Simulation summary

Sc8RuAg2 (C2/m) / DFT (r2SCAN) / cell volume per atom: 21 Å^3/atom